| crystal | symmetry | case | theory | remark | result |
|---|---|---|---|---|---|
| In$_3$GaSbAs$_3$ | Amm2 | +3.6% biaxial strain parallel to (100) | DFT (PBEsol) | - | calculated band gap E$_g$ 0.00 eV |
| CdSiSb$_2$ | I$\bar{4}$2d | - | DFT (PBEsol) | - | mean atomic volume 29.8 Å3/atom |
| Ti2SSeTe2 | P3m1, No. 156 | (0001) plane strained biaxially by -2.4% | r²SCAN+rVV10 | - | mean atomic volume 23.4 Å3/atom |
| AgHgAlTe$_3$ | Cm | - | DFT (PBEsol) | - | G$_{VRH}$ 15.75 GPa; E$_{VRH}$ 42.44 GPa; VRH Poisson's ratio 0.348; longitudinal sound velocity v$_l$ (polycrystalline) 3.265 km/s; transverse acoustic velocity v$_T$ in polycrystalline form 1.577 km/s; Debye temperature Θ$_D$ from the average sound velocity 167.3 K |
| Zr6AlN | R-3 | - | DFT (PBEsol) | - | resistivity ρ at 300 K 85.9 micro-ohm cm |
| Mg2CdBN3 | P63/mmc | - | DFT-LDA | - | mean atomic volume 13.4 Å3/atom |
| MgCdSeS | Cc | - | DFT (PBEsol) | - | direction-averaged hole mass m$_h$ (harmonic mean) 0.426 m0; G$_{VRH}$ 16.36 GPa; E$_{VRH}$ 44.58 GPa; highest zone-center phonon frequency of the computed cell 342.5 1/cm; VRH Poisson's ratio 0.363; longitudinal sound velocity v$_l$ (polycrystalline) 4.318 km/s |
| CuSn5 | Cmmm | on the lattice of AgSn5 | HSE06 hybrid DFT | doubtful: it relaxed to a cell whose proportions differ from the given one's by over 8% | calculated band gap E$_g$ 0.00 eV |
| TiPd$_2$ | I4/mmm | - | PET-MAD-S 1.6 (machine-learned potential) | - | mean atomic volume 15.2 Å3/atom |
| NaAlSnS4 | I-4 | - | DFT (PBEsol) | without LO-TO splitting | highest Γ-point phonon frequency 455 1/cm |
| W$_2$SiGe | Pmmm | - | vdW-DF-cx | doubtful: it includes the strain energy of another functional's geometry | ΔE$_f$ 0.32 eV atom⁻¹ |
| CuAl | Pm-3m | +2.4% biaxial strain in the (001) plane | PET-OMat-S (machine-learned potential) | - | E(ε) − E(0) -0.367 meV per atom; half-trace of the in-plane stress tensor (compression negative) 0.004 GPa |
| Ti$_3$WCo$_2$ | P4/mmm | - | HSE06 hybrid DFT | - | average DOS within approximately ±0.4 eV of the Fermi level 0.580 states/eV per atom |
| Sc$_2$PdCuAl$_4$ | Amm2 | - | HSE06 hybrid DFT | - | mean atomic volume 16.8 Å3/atom |
| Sb$_3$Ga$_2$As$_5$ | R3m | - | r2SCAN meta-GGA | doubtful: it relaxed to a cell whose proportions differ from the given one's by over 8%; without LO-TO splitting | highest Γ-point phonon frequency 289 1/cm |
| K2PbF6 | P-3m1 | - | vdW-DF-C09 | - | highest zone-center phonon frequency of the computed cell 504.5 1/cm |